Simulation summary

We ran r2SCAN+rVV10 on the reaction B-O + HF → B-F + H-O of one molecule with one B-O bond in borosilicate glass with a 4:15 molar ratio of boron to silicon (model composition Si₃₀B₈O₇₂) (transition state of attack on B bonded to 3 O at one representative 1.36 Å bond, leaving O bonded to 1 B and 1 Si, 143° bond angle at that O) (remark: the glass is a bond-switching model) and found that its net Bader charge of the boron atom under attack is 2.44 e, its atoms-in-molecules (AIM) net charge of the leaving oxygen is -1.56 e, its q_Bader(F of the molecule) is -0.78 e and its net atomic charge of the transferred H from Bader analysis is 0.69 e.
We ran optB88-vdW//rev-vdW-DF2 on SiH₄* on F-precovered Ir(111), 13.6 F nm⁻² (A = 1.03 nm²) (remark: the same calculation in rev-vdW-DF2 missed its lab check on clean surfaces; an adsorbed state may be short-lived; it may split as it lands) and found that its chemisorption or physisorption energy (negative if bound) is -1.49 eV.
When a rutile TiO₂/GeO₂ (001) superlattice (1:3 cation layers per repeat, no external stress) is calculated with r2SCAN+rVV10 (remark: not checked against measurements), the E_form from 0.25 rutile-type TiO₂ + 0.75 rutile-type GeO₂ is 76.8 meV per formula unit.
When a hydrogen-for-oxygen substitution in tetragonal rutile stannic oxide (+1 charge state, 1 × 10²⁰ defects per cm³, excluding phonon scattering by free carriers) is calculated with HSE06 (partly with r2SCAN force constants) + T-matrix and Boltzmann transport (remark: the same calculation in r2SCAN missed its lab check on dopants that give free carriers; the defect's scattering is probably a little low), the lattice thermal conductivity perpendicular to the c axis at 300 K is 26.4 W/(m·K) and the lattice thermal conductivity along the c axis at 300 K is 40.6 W/(m·K).
We ran HSE06 on r2SCAN+rVV10 geometries on rutile-structured TiO₂ with Ti-site Hf substitution (1 in 8 f.u.) ((110) epilayer with +2% biaxial strain, sp. gr. C2/m) (remark: not checked against measurements; for one orientation of the dopants; its symmetry isn't settled) and found that its calculated bandgap is 3.59 eV.
When atomic Cl adsorbed on Rh(111) precovered with 6.0 N per nm² (1.01 nm² cell) is calculated with rev-vdW-DF2 (remark: the layer has a lower arrangement that the search missed), the nearest-neighbour Cl_ads–Rh_surf distance is 2.41 angstrom.
We ran ωB97X-D3(BJ) on gaseous CH2Br⁺ (singlet, cation of: bromomethyl radical) and found that its r(C-H) (center to ligand) is 1.089 angstrom, its C–Br separation is 1.736 angstrom, its θ_Br-C-H is 119 deg and its H–C–H angle is 121 deg.
When heavily hydrogen-doped β-Ga₂O₃ (C2/m) with dopants occupying 2.78% of the oxygen sites (1.6×10²¹ atoms/cm³) (dopants: neutral and periodic, site neighbors: 3 Ga (1 tetrahedral), lattice: undoped r2SCAN, site symmetry: m, SOC: off) is calculated with HSE06 on r2SCAN geometries (remark: this method missed its lab check; another form is close in energy, and other methods may prefer it; the Fermi level is uncertain), the Fermi level position above the VBM is 5.338 eV and the upward shift of the absorption onset energy is 1.213 eV.
When an O atom (bonded to 2 Ga and 1 Zn; 3.61 Å from the defect) at an O vacancy (charge +2; the missing O was bonded to 1 In, 1 Ga and 1 Zn; nearest metals Zn at 1.7 Å, Ga at 2.0 Å, In at 2.3 Å, Ga at 2.6 Å and Ga at 2.8 Å) in amorphous In-Ga-Zn-O (In:Ga:Zn = 1:3:2) is calculated with r²SCAN (remark: not checked against measurements; a learned potential made the glass; without the cell's charged background, about 0.2 eV higher per unit of positive charge; with the core hole its sign may differ), the O 1s binding energy shift in the initial-state approximation, relative to the O mean in the pristine film is 0.24 eV and the initial-state oxygen 1s core-electron binding energy minus that of the same atom without the defect is 0.15 eV.
We ran HSE06 on r2SCAN geometries on an In atom (with a share of the trapped electrons; neighbours O at 2.11, 2.19, 2.22 and 2.24 Å; nearest metal In at 2.86 Å; 2.38 Å from the defect) at interstitial H (charge -1; as a hydroxyl; nearest metals Ga at 2.3 Å, In at 2.4 Å, In at 2.4 Å, Zn at 2.5 Å and Ga at 2.5 Å) in amorphous In-Ga-Zn-O (In:Ga:Zn = 2:2:1) (remark: such values missed their lab check, which had only other elements; a learned potential made the glass; it may ionize in a larger cell; metals trap two of the electrons, and in HSE06 such forms are almost never as stable as charge +1) and found that its ¹¹⁵In quadrupolar coupling constant C_Q is 264 MHz and its asymmetry parameter η of the electric field gradient tensor is 0.24.
We ran HSE06 ΔSCF on r2SCAN+rVV10 geometries on an Al atom (in C2H6AlO3; bonded to 2 C and O, and to 2 O of the surface) of the adsorbed product of the step O-AlMe2* + O3 → O-AlMe(CH2-OOOH)* (earlier: AlMe3 monomer binds at O-H and loses Me as CH4) on hydroxyl-terminated α-Al₂O₃(0001) at a bridging OH coverage of 15.3 nm⁻² (0.73 nm⁻² coverage) (remark: its lab check passed, but had no case like this; its calibration, in a metal, may not carry over; the product may have lower forms) and found that its Al 2p3/2 binding energy (referenced to the vacuum level of the adsorbate-free surface, calibrated to one measured line) is 77.22 eV.
We ran B2GP-PLYP-D3(BJ)//ωB97X-D3(BJ) on the electron-induced cleavage of a free GaCl₃(CO) molecule into neutral GaCl₃, the CO⁺ fragment ion and 2 outgoing electrons (remark: not checked against measurements) and found that its thermochemical threshold E_th(0 K) is 14.37 eV.
We ran LAK on r2SCAN geometries on an O atom (bonded to 5 Zn; 3.95 Å from the defect) at interstitial H (charge +1; as a hydroxyl; nearest metals Zn at 2.3 Å, Ga at 2.4 Å, Zn at 2.8 Å, In at 3.0 Å and Ga at 3.1 Å) in amorphous InGaZnO₄ (remark: such values missed their lab check; a learned potential made the glass; the structure isn't a minimum in HSE06; includes a lasting rearrangement of the glass; the sign means little, as η is near 1) and found that its ¹⁷O quadrupole coupling constant (C_Q) is 1.33 MHz.
We ran HSE06 (partly with r2SCAN force constants) + T-matrix and Boltzmann transport on Mg on Si's site in β-Si3N4 (P63/m) (neutral, 2 unpaired electrons, 1e20 defects/cm³) (remark: the same calculation in r2SCAN missed its lab check; leaves out scattering by the defect's spin or reorientation; this method makes the pure crystal's conductivity far too high; the force constants are rough) and found that its average mass-only phonon-defect scattering rate at 2 THz is 0.0023 ns⁻¹, its average mass-only phonon-defect scattering rate at 3 THz is 0.016 ns⁻¹, its average mass-only phonon-defect scattering rate at 4 THz is 0.039 ns⁻¹, its average mass-only phonon-defect scattering rate at 6 THz is 0.26 ns⁻¹, its average mass-only phonon-defect scattering rate at 8 THz is 0.95 ns⁻¹ and its average mass-only phonon-defect scattering rate at 12 THz is 1.4 ns⁻¹.
We ran r2SCAN on r2SCAN+rVV10 geometries on a C atom (in C3H7Cl2Si; bonded to 2 H and 2 C) of the adsorbed product of the step O-H* + Si(nPr)Cl3 → O-Si(nPr)Cl2* + HCl on α-cristobalite SiO2(101) with 4.9 single silanols per nm² (coverage 0.61 per nm²) (remark: the product may have lower forms) and found that its atoms-in-molecules (AIM) charge on C in the ground state is 0.05 e, its Bader atomic charge q(C) in the core-hole final state, hole charge counted is -1.05 e and its change in adsorbate Bader electron population from the ground state to the core-hole state (overestimates electron transfer) is 0.06.
When Ga-doped monoclinic ZrO₂ (P21/c) with Ga on 12.5% of cation sites and charge-compensating vacancies on 3.12% of O sites (+2% biaxial strain relative to the polar phase's (111) plane, lowest-energy orientation for this phase, one Zr₂₈Ga₄O₆₂ SQS cell) is calculated with HSE06 on r2SCAN+rVV10 geometries (remark: not checked against measurements), the calculated bandgap (counting any defect levels) is 5.29 eV.
We ran harmonic transition-state theory on rev-vdW-DF2 on AlCl₂I* → AlClI* + Cl* on Al/Ni-terminated NiAl(110) (remark: this method missed its lab check on barriers; a pose with a barely broken bond is lower) and found that its log10(k_1/s⁻¹), forward step, T = 200 °C is 7.6, its log10(k_1/s⁻¹), forward step, T = 300 °C is 8.5 and its log10(k_1/s⁻¹), forward step, T = 400 °C is 9.2.
We ran r2SCAN-D4/SMD//B3LYP-D4 with 12 explicit outer waters on the formation of [Ge(HO₂)(OH)₄]⁻ and H₂O from [Ge(OH)₅]⁻ and H₂O₂ in aqueous media (ligand, in any protonation state: peroxide) (remark: not checked against measurements, and ωB97M-V/SMD's mean absolute error on binding constants is 1.8 log units) and found that its log K value for the reaction at 25 °C is 2.3.
When an ordered monolayer of the sulfonic acid C12H26O3S (R-SO3H → RSO3* + ½ H2, R = dodecyl) on bare Mo(110) substrate (packing density 4.09 molecules/nm², 2 per supercell) is calculated with optB88-vdW on rev-vdW-DF2 geometries (remark: not checked against measurements; noisy by about 0.05 eV), the φ (uncoated substrate) is 4.85 eV.
When a free-standing (100) film of 6 cation layers cut from polar orthorhombic (Pca21) HfO2 (polar axis c, in-plane lattice relaxed, with areas as cut, bare) is calculated with LDA on r2SCAN+rVV10 geometries (remark: not checked against measurements; the film left that phase as it relaxed, and what it became depends on the search), the slab energy in excess of the bulk crystal divided by the total area of both surfaces is 1.422 J/m2, the ΔE vs. bulk monoclinic (P21/c) is 422.4 meV per cation and the magnitude of the vacuum-level offset between the two faces is 0.00 eV.
We ran GGA-PBEsol on wurtzite-type Ga₀.₇₅Sc₀.₂₅N containing O at 12.5% of anion sites and charge-balancing cation vacancies at 4.17% of cation sites (0 GPa, Ga₃₄Sc₁₂N₄₂O₆ quasirandom supercell, single configuration, one polar domain) (remark: the same calculation in r2SCAN+rVV10 missed its lab check) and found that its piezoelectric coefficient d33 is 9.4 pm/V, its piezoelectric coefficient d31 is -3.5 pm/V, its piezoelectric coefficient d15 is -3.3 pm/V and its d33,f (clamped film, along c) is 6.32 pm/V.
When orthorhombic Ga₂Au₃Rb (Pnma) (crystal structure from r²SCAN, cell edges b, c, a in order of increasing length) is calculated with LAK, the Fermi velocity averaged over the Fermi surface is 5.62 ×10⁵ m/s.
When the conversion of adsorbed ethylcyclopentadiene to surface-bound ethylcyclopentadienyl and atomic hydrogen on Ni(111) (EtCpH: 1-ethylcyclopentadiene) is calculated with rev-vdW-DF2 (remark: this method missed its lab check), the transition-state energy relative to the adsorbed reactant is 0.27 eV and the transition-state energy referenced to the vapor-phase reactant is -1.52 eV.
We ran HSE on an O monovacancy close to the am-Al₂O₃/beta-Ga₂O₃(2̄01) heterointerface (4.4 Å from interface 2 in a-Al₂O₃, coordinated by 3 Al) (remark: one site in one model; one charge is only metastable; this method missed its lab check) and found that its (+1/0) charge-state transition level above the valence-band edge of β-Ga₂O₃ is 4.59 eV, its transition level below conduction band of β-Ga2O3 (+1/0) is -0.40 eV, its Fermi level above the amorphous Al₂O₃ VBM at which charge states +1 and 0 have equal formation energy is 3.88 eV and its trap depth below the conduction band of amorphous Al₂O₃, +1/0 transition is 1.56 eV.